Computed values

TiN (100), bare, reaction Mo(CO)6 → Mo(CO)5* + CO* at a full inhibitor layer of (dimethylamino)dimethyl(octyl)silane (bound by SiMe2(nOct)(NMe2) → SiC12H28N* + ½ H2; 1.1 per nm²), surface cell area 1.78 nm²; optB88-vdW//r2SCAN+rVV10 (remark: not checked against measurements; from a constrained structure, not a true saddle); transition-state energy relative to the separated reactants: -0.77 eV; activation barrier from the adsorbed state: 0.24 eV; shift of the transition-state energy by the inhibitor, inhibited less uninhibited surface, each at its best site: 0.05 eV
a-SiO₂ surface covered with fluorine at 4.1 atoms/nm², reaction F* + MoOCl4 → MoOFCl4* (bound by one of its O in the place of that F), surface cell area 1.45 nm²; r2SCAN+rVV10 (remark: one patch of a glass that a learned potential made; the slab has a lower form); Bader charge of the reacting Si atom at the transition state: 3.37 e; Bader charge of the reacting F atom at the transition state: -0.83 e; Bader charge of the reacting Mo atom at the transition state: 2.43 e; Bader charge of the reacting O atom at the transition state: -0.92 e
amorphous HfO₂ film surface with an areal OH density of 6.7/nm², reaction MoO2Cl2 → MoO2Cl* + Cl* at a full inhibitor layer of acetylacetone (enol) (bound by Hacac + OH* → C5H7O2* + H2O; 3.3 per nm²), less one molecule per cell,, supercell area 1.19 nm², p_gas = 10 Pa; transition-state theory on rev-vdW-DF2//r2SCAN+rVV10 (remark: not checked against measurements; from a constrained structure, not a true saddle; one patch of a glass that a learned potential made; the inhibitors move aside, over an unknown barrier; the top may be a constrained point on the way into the layer; the top of the way in, as none of the reaction's own was located; with estimated vibrations); lg(k/s⁻¹) for the reaction starting from the adsorbed state, 400 °C: 5.7
bare Cu(111), reaction [C4H9O3P]H* + HfI4 → [C4H9O3P]HfI3* + HI at a full inhibitor layer of butylphosphonic acid (bound by BuPO3H2 → PC4H10O3* + ½ H2; 5.4 per nm²), 1.48 nm² cell; rev-vdW-DF2//r2SCAN+rVV10 (remark: not checked against measurements; from a constrained structure, not a true saddle); transition-state energy relative to the separated reactants: 3.57 eV; activation barrier from the adsorbed state: 3.91 eV
bare Ru(0001), reaction C3H4F3S* → C3H4F3* + S* at a full inhibitor layer of CF3C2H4SH (bound by CF3C2H4SH → C3H4SF3* + ½ H2; 5.7 per nm²), 1.57 nm² cell; transition-state theory on optB88-vdW//r2SCAN+rVV10 (remark: r2SCAN+rVV10 missed its lab check on layers' densities and losses; the loss may only thin the layer; the product can fall back, so it assumes a further step that takes 1 s; the products may lie far above their lowest places; with estimated vibrations); log10 of the net rate per site in s⁻¹ at 150 °C, ignoring competing reactions: -3.3; log10 of the net rate per site in s⁻¹ at 250 °C, ignoring competing reactions: -2.7; log10 of the net rate per site in s⁻¹ at 350 °C, ignoring competing reactions: -2.3; log10 of the net rate per site in s⁻¹ at 450 °C, ignoring competing reactions: -2.1
clean (110) facet of W, MoO2Br2 adsorbed on a full inhibitor layer of bis(dimethylamino)dimethylsilane (bound by SiMe2(NMe2)2 → SiC4H12N* + C2H6N*; 1.3 per nm²), less one molecule per cell,, surface cell area 1.48 nm²; transition-state theory on rev-vdW-DF2//r2SCAN+rVV10 (remark: not checked against measurements; with estimated vibrations); activation energy of non-dissociative desorption at 400 °C (Arrhenius): 3.96 eV; log10 of the rate coefficient for molecular desorption in s⁻¹ at 250 °C: -19.0; log10 of the rate coefficient for molecular desorption in s⁻¹ at 400 °C: -10.5; log10 of the rate coefficient for molecular desorption in s⁻¹ at 550 °C: -5.1